DFT results

A C atom (in a molecule with no bond to the surface; bonded to 3 H and C) of intact adsorbed butanal on low-cristobalite SiO₂ (101) facet carrying trimethylsilyloxy groups at 2.4/nm² and OH at 2.4/nm² (coverage = 0.61/nm2) was studied in PBEsol ΔSCF on r2SCAN+rVV10 geometries (remark: its lab check passed, but had no case like this; one of several forms of this termination; at best metastable, as a reacted form is lower), where its EB(C 1s) (adsorbate-free surface E_vac = 0, calibrated to one experimental line) equals 290.11 eV.
Within PBEsol ΔSCF on r2SCAN+rVV10 geometries, a C atom (bonded to 3 H and Si; one of 3 alike) of intact adsorbed SiMe3F on HfO₂ (amorphous, 6.7 surface OH per nm²) (coverage = 0.84/nm2) (remark: its lab check passed, but had no case like this; one small patch, and a learned potential made the glass) is found to have an EB(C 1s) (adsorbate-free surface E_vac = 0, calibrated to one experimental line) of 289.27 eV.
A C atom (bonded to H, O and 2 C; one of 4 alike) of intact adsorbed Ti(OiPr)4 on bare (0001)-oriented β-Si₃N₄ surface (coverage = 0.67/nm2) was studied in r2SCAN ΔSCF on r2SCAN+rVV10 geometries (remark: its lab check passed, but had no case like this; the surface is metastable, as it has a lower form), where its EB(C 1s) (adsorbate-free surface E_vac = 0, calibrated to one experimental line) equals 292.42 eV.
A surface C atom (bonded to 3 H, and to C of the adsorbate; 0.9 Å above the adsorbate-free surface's top heavy atom) beside reacted CF2 (turned into C2H3F2 (with CH3 from the slab, on Si)) on Si(111), with one CH3 on each top Si atom (coverage 0.87 per nm²) was studied in r2SCAN ΔSCF on r2SCAN+rVV10 geometries (remark: other products may be lower), where its EB(C 1s) (adsorbate-free surface E_vac = 0, calibrated to one experimental line) equals 289.13 eV.